orthorhombic LaFeO3 in Pnma | r2SCAN+D4 | computed smallest valence-to-conduction band separation at the same k-point 1.71 eV
tetragonal CsPb2Br5, on the r2SCAN+rVV10 structure | r2SCANh | computed smallest valence-to-conduction band separation at the same k-point 4.22 eV